Si (elemental silicon) (Fd-3m), ordered alloy with Pb substituting for 1 of 16 Si atoms, charge-neutral Si15Pb cell with F-43m symmetry, sheared on the (111) plane in the [11-2] direction, remaining stresses relaxed to zero by r²SCAN → separation of the silicon–lead neighbours most extended by the load when sheared to 17.5% strain 2.580 Å, separation of the silicon–lead neighbours most extended by the load when sheared to 21% strain 2.598 Å, separation of the silicon–lead neighbours most extended by the load when sheared to 24.5% strain 2.615 Å, separation of the silicon–lead neighbours most extended by the load when sheared to 28% strain 2.634 Å, separation of the silicon–lead neighbours most extended by the load when sheared to 31.5% strain 2.656 Å, separation of the silicon–lead neighbours most extended by the load when sheared to 35% strain 2.680 Å